Simulation summary

| formula | space group | method | volume [Å³ per atom] |
|---|---|---|---|
| Ir2Ag5 | C2/m | HISS | 16.7 |
| Tl3SCl | C2/m | rVV10 | 31.2 |